1. calcium (100) (Fm3̄m) deposited on calcium selenide (100) (Fm3̄m): r2SCAN+rVV10 shortest distance across 3.01 Å, interface dipole 0.46 eV